First-principles data

| Compound | Space group | System | Functional | Remark | Result |
|---|---|---|---|---|---|
| wurtzite aluminum nitride | P6₃mc, hexagonal | Co_Al center, -2 charge state, S = 1, near-C1 symmetry | DD-PBE0 on HSE06 geometries | - | combined contribution of all aluminum atoms to the net spin magnetisation -0.01 electrons; combined contribution of all cobalt atoms to the net spin magnetisation 1.94 electrons; combined contribution of all nitrogen atoms to the net spin magnetisation 0.07 electrons |
| α-alumina | - | (Hf_Al + Ge_Al) complex, charge state +1, total spin 1/2, approximate point group C3 | PBEsol on HSE06 geometries | this charge is never the stable one | combined contribution of all aluminum atoms to the net spin magnetisation 0.03 electrons; combined contribution of all germanium atoms to the net spin magnetisation 0.36 electrons; combined contribution of all hafnium atoms to the net spin magnetisation 0.02 electrons; combined contribution of all oxygen atoms to the net spin magnetisation 0.58 electrons |